Simulation summary

1. Zr2CoNi (P21/m), (010) surface, 6.0 Å film: DFT (r2SCAN) WF 3.99 eV
2. Cu<sub>8</sub>Au, film, in (101) orientation,, ~10 Å slab cut parallel to {311} of the cubic parent structure, with Ag occupying the outermost Cu sites: hybrid DFT (HSE06) WF 3.99 eV
3. aluminum (Al), film, in (0001) orientation,, approximately 14 Å thick, with Ti on the outermost Al sites: rMS-RPBEl (remark: doubtful) WF 4.29 eV
4. Mg3Hf3Zr (P63/m), (0001) surface, 12.3 Å film: N12 WF 3.83 eV
5. ZnCu<sub>2</sub>Y(100) (Pnma), d<sub>slab</sub> = 6.8 Å: DFT-LDA WF 4.05 eV
6. CdBa(110) (Pm-3m), d<sub>slab</sub> = 5.9 Å: DFT (PBEsol) WF 2.43 eV
7. PtAg2Cu4 (R3m), (11-20) surface, 4.1 Å film: rev-vdW-DF2 WF 4.79 eV
8. NbW, (010) film, about 11 Å thick ({100} on the underlying cubic axes), with Ta for the outermost W: hybrid DFT (HSE06) WF 3.90 eV
9. Co<sub>3</sub>Mn(11-20) (P-6m2), d<sub>slab</sub> = 3.7 Å: DFT (PBEsol) (remark: doubtful: the cells may differ in a second way, such as a distortion that only some of them made, so their differences needn't come from the stated change) WF 4.20 eV
10. Cu<sub>4</sub>MnS<sub>5</sub>(100) (I-4), d<sub>slab</sub> = 8.1 Å: hybrid DFT (HSE06) WF 6.11 eV
11. Au<sub>3</sub>Pt(110) (P4/mmm), d<sub>slab</sub> = 8.1 Å: DFT (r2SCAN) WF 5.29 eV
12. PdTiZr(101) (P4/mmm), d<sub>slab</sub> = 12.2 Å: DFT (r2SCAN) WF 3.20 eV
13. Pt<sub>4</sub>MoW(110) (P4/mmm), d<sub>slab</sub> = 7.8 Å: rev-vdW-DF2 WF 5.25 eV
14. MgNi (P63/mmc), (10-10) surface, 12.9 Å film: DFT-LDA WF 4.13 eV
15. Zn<sub>4</sub>AgPd<sub>5</sub>(101) (P4/mmm), d<sub>slab</sub> = 11.4 Å: AM05 WF 3.77 eV
16. Ag4TeSe5 (I4/m), (110) surface, 6.2 Å film: optB88-vdW WF 5.32 eV